Computed values

With HSE06 hybrid DFT, we obtain for PdPt₃Al₈ in Pm3̄m (remark: doubtful) an electronic DOS in a window of about ±0.4 eV centered on the Fermi energy of 0.336 states/eV per atom.
Calculations on Sr₂FeH₆ in Fm3̄m with r2SCAN meta-GGA yield an atomic volume of 11.3 Å³ per atom.
With B1WC, we obtain for Ga₂Al₂PAs₃ in Fmm2 (+1.5% (001) biaxial strain) a calculated Eg^dir of 1.917 eV.
With r2SCAN+D3(BJ), we obtain for TiPt₂S₃Se₃ in Cm a ⟨dNN⟩ (Ti site, 6-fold coordination) of 2.514 Å.